Calculated properties

[rev-vdW-DF2] W3MoSe8 (space group Imm2): calculated band gap Eg = 0.91 eV